A Zn atom (bonded to 4 O; 3.82 Å from the defect) at an O vacancy holding one H (charge +1; as H on metal; the missing O was bonded to 1 In and 3 Zn; nearest metals Zn at 1.8 Å, In at 2.1 Å, Zn at 2.3 Å, Zn at 2.5 Å and Zn at 3.6 Å) in amorphous In-Ga-Zn-O (In:Ga:Zn = 1:1:2) was studied in LAK on r2SCAN geometries (remark: such values missed their lab check; a learned potential made the glass), where its ⁶⁷Zn quadrupolar coupling constant C_Q equals 26.3 MHz.

Within rev-vdW-DF2 on r2SCAN+rVV10 geometries, the reaction Si-N + H2O → Si-OH + H-N of one molecule with one Si-N bond in amorphous SiOCN containing 11 atomic percent hydrogen (modeled as Si₄₀O₄₀N₁₈C₁₀H₁₄) (one scissile bond (1.73 Å, chosen for a low TS), attacked Si center bonded to 2 O, 1 N and 1 C, leaving-group N to 3 Si at 107° and 135° to the scissile bond) (remark: the same calculation in r2SCAN+rVV10 missed its lab check on reaction energies; the glass is a bond-switching model; the attacked bond doesn't fully break) is found to have a reaction energy relative to the gas-phase molecule and the pristine glass (negative = exothermic) of 0.36 eV.

Within DFT (r2SCAN), the N recoil in Si₃N₄ (silicon nitride) (β-Si3N4 structure, on a threefold axis, bonded to 3 Si, 182-atom cell at 0 K, kicked along [-0.73 0.22 0.51 1], 40° from pointing at a bonded neighbour, on a line that passes 0.4 Å from the Si atom 4.3 Å ahead, one trajectory after a recoil of 15.7 eV) (remark: not checked against measurements) is found to have a trajectory's peak potential energy above that of the defect-free crystal of 12.92 eV.

Within DLPNO-CCSD(T)/CBS//B3LYP-D4 plus ωB97M-V/SMD solvation, the breaking of the silicon-silicon bond in Si(OH)₃-SiH₃ (a molecular model of silicon) by HF under aqueous conditions (extra explicit waters: 4, etchant: 1 M, mechanism: associative, path: alternative to the lowest found) (remark: this method missed its lab check) is found to have a largest free energy barrier at 25 °C measured from the reactants or any preceding minimum of 79.6 kJ mol⁻¹.

the reaction MoHOF₃* + H* → MoOF₃* + H₂* on the Mo(110) surface was studied in rev-vdW-DF2 (remark: this method missed its lab check; only an estimate, as no saddle converged), where its transition-state energy relative to the separately adsorbed reactants equals 0.86 eV.

Within DFT (r2SCAN), ZnO (P63mc) with Lu on 2.78% of the Zn sites (1.2×10²¹ cm⁻³) (periodic array of neutral dopants, at the undoped r2SCAN lattice, no spin-orbit coupling) (remark: not checked against measurements) is found to have a zone-folding-corrected Fermi velocity ratio vF(doped)/vF(undoped band) of 1, a band-unfolding weight on the Fermi surface of 99 %, a projection of the band onto Lu atoms at the Fermi surface of 1.4 % and a projected weight of the undoped band on the atom to be replaced, at the Fermi surface of 1.2 %.

Within ωB97M-V/SMD//B3LYP-D4 with no outer waters, [Ir(OH)₆]³⁻ in aqueous solution (oct., spin mult. 1) is found to have a q_IAO(Ir) of 1.27 e, an average IAO charge per hydroxide ligand of -0.71 e and a highest IAO charge on any H atom of 0.349 e.

wz-AlN with a cation-site Sc concentration of 16.7% ((0001) film, εxx = εyy = -1%, single SQS cell (Al₄₀Sc₈N₄₈), lowest unconstrained switching pathway found, 48 f.u. switched) was studied in r2SCAN+rVV10, where its transition-state cell volume normalised by the number of cation sites equals 22.09 Å3, its c/a at the transition state equals 1.635 and its calculated band-gap energy (at the transition state) equals 4.01 eV.